Computed values

ZrCo6Ge3Si3 in P-6m2
functional: MACE-MPA-0 (machine-learned potential)
remark: without LO-TO splitting
highest Γ-point phonon frequency: 419 1/cm